| crystal | system | method | remark | overall barrier height, largest energy difference between any state and a later, higher one, counting desorption [eV] |
|---|---|---|---|---|
| Si(001)-2x1:Cl | reaction GeH4(g) + Cl* → GeH3* + HCl(g) (exchange with a surface group; the two bonds swap partners) at a surface Si atom, A = 2.36 nm² per surface cell | RPBE//r²SCAN+rVV10 | not checked against measurements; includes a rearrangement after desorption | 2.57 |
| hydroxylated α-cristobalite SiO2(101) with 4.9 single silanols per nm² | reaction O-Hf(NEtMe)3* + H → O-Hf(NEtMe)2(NMeCHMe)* + H2 (hydrogen abstraction by a radical; following O-H* + Hf(NEtMe)4 → O-Hf(NEtMe)3* + HNEtMe; the grafted Hf is bonded to one O and one OH of the surface), A = 1.63 nm² per surface cell | ωB97M-V//r²SCAN+rVV10 | not checked against measurements; no saddle was found | 0.17 |